Computed values

compound, system, method, remark, result
unsupported 5-cation-layer (111) slab cleaved from ferroelectric o-Hf0.5Zr0.5O2 (Pca21), "polar axis c, Hf and Zr in alternate planes, with 1 × (O replaced by N on the positive face and O replaced by F on the negative face) per 45 Å² cell", one-shot HSE06 on r2SCAN+rVV10 orbitals and geometries, not checked against measurements; the k-mesh can miss a band edge, "electron affinity (from the bulk band edge, polarization's positive face) 1.87 eV; electron affinity (from the bulk band edge, polarization's negative face) 2.13 eV"
unsupported 5-cation-layer (111) slab cleaved from ferroelectric o-ZrO2 (Pca21), "c-axis polarization, per 46 Å² cell: 1 extra Cl⁻ on the positive side, 1 extra H⁺ on the negative side", r2SCAN+rVV10, not checked against measurements; sensitive to the arrangement of H; the k-mesh can miss a band edge, "electron affinity (from the bulk band edge, polarization's positive face) 3.36 eV; electron affinity (from the bulk band edge, polarization's negative face) 2.09 eV"
6-cation-layer rutile (P42/mnm) SnO2(100) slab in vacuum, "in-plane lattice constants optimized, areas taken before relaxation, unpassivated", one-shot HSE06 on r2SCAN+rVV10 orbitals and geometries, not checked against measurements; a one-shot gap may be too wide; the k-mesh can miss a band edge, electron affinity (mean of both faces) 6.12 eV; theoretical band gap (counting any surface states) 3.24 eV
free-standing (100) nanosheet of β-Ga2O3 (C2/m) containing 6 layers of cations, "hkl for a 12.2 × 3.0 × 5.8 Å cell, 2×1 in-plane cell, +4 H2O per face per 35 Å²", one-shot HSE06 on r2SCAN+rVV10 orbitals and geometries, not checked against measurements; some molecules are loosely bound and turn easily; sensitive to the arrangement of H; the k-mesh can miss a band edge, "electron affinity (from the bulk band edge, mean of both faces) 3.45 eV"
unsupported 6-cation-layer HfO2 (112) slab cleaved from the tetragonal P42/nmc phase, "hkl relative to a 3.6 Å × 3.6 Å × 5.2 Å cell, unpassivated, symmetry enforced", one-shot HSE06 on r2SCAN+rVV10 orbitals and geometries, not checked against measurements; keeps its phase only while its symmetry is held; the k-mesh can miss a band edge, "electron affinity (from the bulk band edge, mean of both faces) 0.71 eV"
I41/amd TiO2 (anatase) as a freestanding (001) slab 4 cation layers thick, without adsorbed species, one-shot HSE06 on r2SCAN+rVV10 orbitals and geometries, not checked against measurements; one-shot gaps come out too wide in this compound; the k-mesh can miss a band edge, electron affinity (mean of both faces) 3.58 eV; theoretical band gap (counting any surface states) 3.92 eV
unsupported (110) thin film of fluorite-structured CeO2 (Fm-3m) with 8 cation layers, "surface oxygen replaced by fluorine (2 F per O), 2 O exchanged per side per 42 Å²", one-shot HSE06 on r2SCAN+rVV10 orbitals and geometries, not checked against measurements; one-shot gaps come out too wide in this compound; the k-mesh can miss a band edge, electron affinity (mean of both faces) 5.52 eV; theoretical band gap (counting any surface states) 4.37 eV
"freestanding (210)-oriented film of rocksalt MgO (Fm-3m, 16 cation layers thick)", "2×1 supercell, 2 H2O adsorbed on each surface per 39 Å² cell", r2SCAN+rVV10, not checked against measurements; sensitive to the arrangement of H; the k-mesh can miss a band edge, "electron affinity (from the bulk band edge, mean of both faces) -0.66 eV"
"(10-10)-cut slab of B4 (wurtzite, P63mc) ZnO with 4 cationic layers and vacuum on both sides", without adsorbed species, r2SCAN+rVV10, not checked against measurements; the k-mesh can miss a band edge, "electron affinity (from the bulk band edge, mean of both faces) 5.13 eV"
"free-standing α-Al2O3(0001) slab (corundum, R-3c) with 8 cation layers", "indexed with a = 4.8 Å, b = 4.8 Å, c = 13.0 Å, coverage of 1 H2O per 20 Å² on each surface", r2SCAN+rVV10, not checked against measurements; sensitive to the arrangement of H; the k-mesh can miss a band edge, "electron affinity (from the bulk band edge, mean of both faces) 0.62 eV"
a free-standing (110) film of 4 cation layers cut from rutile (P42/mnm) GeO2, "2×1 cell, with 4 H2O taken up on each face per 36 Å² cell", one-shot HSE06 on r2SCAN+rVV10 orbitals and geometries, not checked against measurements; some molecules are loosely bound and turn easily; sensitive to the arrangement of H; the k-mesh can miss a band edge, "electron affinity (from the bulk band edge, mean of both faces) 3.55 eV"
"freestanding (110)-oriented film of rocksalt AlN (Fm-3m, 16 cation layers thick)", without adsorbed species, r2SCAN+rVV10, not checked against measurements; the k-mesh can miss a band edge, "electron affinity (from the bulk band edge, mean of both faces) 0.00 eV"